Computed values

With DFT-PBE, we obtain for As substituting for Se (next to 4 Mg) in MgZnSe2 (P3m1) (1 in 16) (remark: doubtful: the moment doesn't fit the electron count, so bands are partly filled on this k-mesh) a net spin magnetic moment per cell of 0.780 μB and a largest atomic spin magnetic moment of 0.242 μB.
Calculations on V_N⁰ (site 1 of 2) in boron nitride (No. 187) (simulation box of 36 atoms) with DFT (LDA) (remark: doubtful: the moment doesn't fit the electron count, so bands are partly filled on this k-mesh) yield a net spin magnetic moment per cell of 0.835 μB and a largest atomic spin magnetic moment of 0.033 μB.
Calculations on Cu_Mg (site 3 of 3) in ordered Mg0.5Zn0.5O (No. 6) (sublattice concentration 1/6) with PBE+U yield a net spin magnetic moment per cell of 1 μB and a largest atomic spin magnetic moment of 0.703 μB.
With SCAN, we obtain for I_Te in wurtzite magnesium telluride ((0001)-oriented, in-plane biaxial strain of -0.5%, 1 of 18 sites doped) (remark: doubtful) a net spin magnetic moment per cell of 0.239 μB and a largest atomic spin magnetic moment of 0.005 μB.
Calculations on In substituting for Fe in CaMgFeH6 (F-43m) (1 in 4) with DFT-PBE (remark: doubtful) yield a net spin magnetic moment per cell of 0.416 μB and a largest atomic spin magnetic moment of 0.102 μB.
With DFT (LDA), we obtain for a neutral Ba vacancy in Ba2CaWO6 (I4/m) (30-atom cell) a net spin magnetic moment per cell of 1.997 μB and a largest atomic spin magnetic moment of 0.227 μB.
With DFT-PBEsol, we obtain for a neutral Zn vacancy in zinc-blende ZnS (F-43m) (32-atom cell) (remark: doubtful: the moment doesn't fit the electron count, so bands are partly filled on this k-mesh) a net spin magnetic moment per cell of 0.877 μB and a largest atomic spin magnetic moment of 0.084 μB.
With DFT-r2SCAN, we obtain for V_Cd⁰ in CdZn5O6 (No. 156) (simulation box of 48 atoms) (remark: doubtful: the moment doesn't fit the electron count, so bands are partly filled on this k-mesh) a net spin magnetic moment per cell of 1.627 μB and a largest atomic spin magnetic moment of 0.500 μB.
Calculations on Fe_Ir in Zr2IrAuSn2 (No. 160) (sublattice concentration 1/4) with r2SCAN+rVV10 yield a net spin magnetic moment per cell of 1 μB and a largest atomic spin magnetic moment of 1.681 μB.
Calculations on V_Al⁰ in lithium aluminum disulfide (No. 156) (simulation box of 36 atoms) with DFT-PBE (remark: doubtful: the moment doesn't fit the electron count, so bands are partly filled on this k-mesh) yield a net spin magnetic moment per cell of 2.033 μB and a largest atomic spin magnetic moment of 0.597 μB.
With DFT-PBEsol, we obtain for F_i⁰ in IGZO (No. 160) (simulation box of 28 atoms) a net spin magnetic moment per cell of 1 μB and a largest atomic spin magnetic moment of 0.130 μB.
With DFT (LDA), we obtain for a neutral As vacancy (site 2 of 5) in In7P2As5 (R3m) (42-atom cell) (remark: doubtful) a net spin magnetic moment per cell of 0.454 μB and a largest atomic spin magnetic moment of 0.091 μB.